DFT results

At the r²SCAN level, Nb at the coincidence interface of Ru(0001) with Ti-terminated TiN(111) (substituting on the most compressed Ru site, one solute atom per 1.01 nm², matched at 16:13 surface cells, rotated by 13.9°, TiN strained by 0.3% and 0.3%) (remark: not checked against measurements; an idealized interface, with no sites tried inside the TiN) shows a segregation energy from a substitutional site in bulk Ru (negative if bound) of 0.00 eV.

According to GGA-PBEsol, Pd at the (21-31) twin interface of hcp Ru (areal solute density 1/0.93 nm⁻²) (remark: the same calculation in r2SCAN missed its lab check) has a segregation energy from a substitutional site in bulk Ru (negative if bound) (most stable site) of -0.50 eV.

According to RPBE, S impurity at the coincidence-matched Ru(0001)/Ta(110) (bcc) heterointerface (solute coverage 1 atom per 0.76 nm², 6:5 coincidence cell, 19.5° rotation, Ta strained 0.2% and -1.8%) (remark: not checked against measurements; an idealized interface, with no sites tried inside the Ta) has a segregation energy from a substitutional site in bulk Ru (negative if bound) (most stable site) of -1.54 eV.

At the GGA-PBEsol level, Mg at the coincidence interface of Ru(0001) with N-terminated wurtzite AlN(000-1) (one solute atom per 0.76 nm², matched at 4:3 surface cells, rotated by 30°, AlN strained by 0.5% and 0.5%) (remark: not checked against measurements; an idealized interface, with no sites tried inside the AlN) shows a segregation energy from a substitutional site in bulk Ru (negative if bound) (most stable site) of -1.84 eV.

According to GGA-PBEsol, Cl at the coincidence interface of Ru(0001) with Ta-terminated WC-type TaN(0001) (one solute atom per 1.01 nm², matched at 16:13 surface cells, rotated by 13.9°, TaN strained by 2.2% and 2.2%) (remark: not checked against measurements; an idealized interface, with no sites tried inside the TaN) has a segregation energy from a substitutional site in bulk Ru (negative if bound) (most stable site) of -1.41 eV.